Computed values

Within r2SCAN, orthorhombic PdBa₂ (Pnma) is found to have a reflectance at 450 nm of 39 %, a reflectance at 550 nm of 38 %, a reflectance at 633 nm of 36 % and a reflectance at 650 nm of 39 %.

rock-salt NbN was studied in r2SCAN, where its reflectance at 450 nm equals 87 %, its reflectance at 550 nm equals 89 %, its reflectance at 633 nm equals 90 % and its reflectance at 650 nm equals 91 %.

Within r2SCAN, LaCu2AlGe (P4/nmm) is found to have a reflectance at 450 nm of 47 %, a reflectance at 550 nm of 46 %, a reflectance at 633 nm of 49 % and a reflectance at 650 nm of 48 %.

Within r2SCAN, face-centered cubic Rh is found to have a reflectance at 450 nm of 77 %, a reflectance at 550 nm of 82 %, a reflectance at 633 nm of 84 % and a reflectance at 650 nm of 83 %.

Within r2SCAN, L12 Pd₃Mn (Pm3̄m) is found to have a reflectance at 450 nm of 61 %, a reflectance at 550 nm of 61 %, a reflectance at 633 nm of 57 % and a reflectance at 650 nm of 58 %.

cubic Rh₃LaC (Pm3̄m) was studied in r2SCAN, where its reflectance at 450 nm equals 40 %, its reflectance at 550 nm equals 53 %, its reflectance at 633 nm equals 51 % and its reflectance at 650 nm equals 51 %.

Within r2SCAN, monoclinic Ga₈Ag₂Cu₃ (P2/m) is found to have a reflectance at 450 nm of 75 %, a reflectance at 550 nm of 75 %, a reflectance at 633 nm of 76 % and a reflectance at 650 nm of 76 %.

Within r2SCAN, Ag4Al3 (C2/m) is found to have a reflectance at 450 nm of 71 %, a reflectance at 550 nm of 72 %, a reflectance at 633 nm of 75 % and a reflectance at 650 nm of 76 %.

Within r2SCAN, NaRh6Si4 (P-6m2) is found to have a reflectance at 450 nm of 51 %, a reflectance at 550 nm of 51 %, a reflectance at 633 nm of 51 % and a reflectance at 650 nm of 52 %.

Within r2SCAN, tetragonal SnCuP₂ (I4̄2d) is found to have a reflectance at 450 nm of 29 %, a reflectance at 550 nm of 25 %, a reflectance at 633 nm of 15 % and a reflectance at 650 nm of 13 %.

Within r2SCAN, tetragonal Zn₄PdRh₃ (I4/mmm) is found to have a reflectance at 450 nm of 51 %, a reflectance at 550 nm of 54 %, a reflectance at 633 nm of 53 % and a reflectance at 650 nm of 53 %.

LaMgB12 (P4/mmm) was studied in r2SCAN, where its reflectance at 450 nm equals 35 %, its reflectance at 550 nm equals 28 %, its reflectance at 633 nm equals 21 % and its reflectance at 650 nm equals 19 %.